Computed values

Sr₂ZrTiO₆ (space group #123) was studied in GW (G₀W₀@PBEsol), where its calculated bandgap energy equals 3.94 eV.